- Ba2UCoO6 (Fm-3m), substitutional S on the O site (SO), 1 in every 24 substituted: r²SCAN (remark: doubtful) energy of substitution 1.80 eV
- CaAgBi (Cmc2_1), substitutional Cd on the Ag site (CdAg), 1 in every 8 substituted: GGA-PBEsol energy of substitution 0.58 eV
- Y2Sc3In2N7 (R3m), substitutional Hf on the Sc site (HfSc) (site 3 of 3), 1 in every 9 substituted: r²SCAN (remark: doubtful) energy of substitution 0.09 eV
- LuAP (LuAlO3) (Imma), substitutional Cd on the Al site (CdAl), 1 in every 8 substituted: HSE06 (remark: doubtful: it includes the strain energy of another functional's geometry) energy of substitution 9.33 eV
- MgScZnIn (F-43m), substitutional Au on the Mg site (AuMg), 1 in every 8 substituted: GGA-PBEsol energy of substitution -0.23 eV
- Ta10Ga6N (P-31m), substitutional Al on the Ga site (AlGa), 1 in every 12 substituted: HSE06 energy of substitution 0.14 eV
- Y2CuAl3 (P3m1), substitutional Zn on the Cu site (ZnCu), 1 in every 4 substituted: r2SCAN+rVV10 energy of substitution -0.44 eV
- orthorhombic cadmium diphosphide, substitutional Li on the Cd site (LiCd), 1 in every 8 substituted: PET-OMat-S+D3(BJ) (machine-learned potential) energy of substitution -0.71 eV
- HfNbCoSi2 (C2/m), Ga substituting for Si (next to 3 Co, 4 Hf, 1 Nb and 1 Si), 1 in 12: r2SCAN+SOC (remark: doubtful: it includes the strain energy of another functional's geometry) energy of substitution 1.12 eV
- AgCu2PS4 (Pmn21), Ni substituting for Ag, 1 in 4: vdW-DF2 (remark: doubtful: it includes the strain energy of another functional's geometry) energy of substitution 0.37 eV
- Hg2STe (P-4m2), substitutional Sb on the Te site (SbTe), 1 in every 8 substituted: r²SCAN energy of substitution 1.03 eV
- TiIrRhIn (I-4m2), substitutional Nb on the Ti site (NbTi), 1 in every 8 substituted: r2SCAN+rVV10 energy of substitution 1.00 eV